First-principles data

C8H13CuN5O7 (P-1)
functional: r2SCAN+rVV10
volume per atom: 9 Å^3/atom